Calculated properties

Crystal; System; Method; Remark; ΔΔE_TS (covered − clean, each vs. gas phase) [eV]
reaction Mo(C6H6)2* → Mo(cyclo[CCHCHCHCHCH])(C6H6)* + H* on Mo(110) precovered with 1.1 C6H6 per nm²; slab cell with a surface area of 1.75 nm²; RPBE//rev-vdW-DF2; -; 0.50
reaction Ru(PhEt)(chd)* → Ru(PhEt)* + chd* on Ru(0001) precovered with 7.5 NH per nm²; 1.59 nm² cell, PhEt: ethylbenzene, chd: 1,3-cyclohexadiene; rev-vdW-DF2; "this method missed its lab check on clean surfaces' barriers; the clean surface's value is doubtful; DFT didn't follow the whole path; it binds differently on the clean surface"; 1.37